Simulation summary

AuIn₂(100) [P4/nmm], 7.1 Å film / PBE / mean distance to the nearest neighbour 2.884 Å / distance between the film's outermost nuclei 5.937 Å / shortest distance between two atoms 2.753 Å